Computed values

We ran HSE06 on r2SCAN geometries on an O atom (bonded to 2 In, 1 Ga and 1 Zn; 3.04 Å from the defect) at an O vacancy holding one H (charge -1; as H on metal; the missing O was bonded to 2 In and 1 Ga; nearest metals Zn at 1.7 Å, In at 2.0 Å, In at 2.5 Å, Zn at 3.0 Å and Ga at 3.5 Å) in amorphous InGaZnO₄ quenched at 270 K/ps (remark: such values missed their lab check; a learned potential made the glass; it may ionize in a larger cell; metals trap two of the electrons, and in HSE06 such forms are almost never as stable as charge +1) and found that its ¹⁷O QCC (C_Q) is 1.68 MHz.
When an O atom (bonded to 1 In, 1 Ga and 1 Zn; 3.53 Å from the defect) at an O vacancy holding two H (charge +2; as one H on metal and a hydroxyl; the missing O was bonded to 2 In, 1 Ga and 1 Zn; nearest metals Ga at 1.8 Å, In at 2.2 Å, Zn at 2.5 Å, In at 2.5 Å and In at 3.6 Å) in amorphous 2:3:1 indium-gallium-zinc oxide is calculated with HSE06 on r2SCAN geometries (remark: such values missed their lab check; a learned potential made the glass), the ¹⁷O QCC (C_Q) is 5.43 MHz.
When an O atom (bonded to 2 In, 1 Ga and 1 Zn; 3.96 Å from the defect) at interstitial H (charge -1; as H on metal; nearest metals Zn at 1.6 Å, In at 1.9 Å, Ga at 2.8 Å, In at 2.9 Å and In at 2.9 Å) in amorphous In-Ga-Zn oxide (In:Ga:Zn = 1:2:1) is calculated with HSE06 on r2SCAN geometries (remark: such values missed their lab check; a learned potential made the glass; usually not the lowest form at this charge), the ¹⁷O QCC (C_Q) is 3.04 MHz.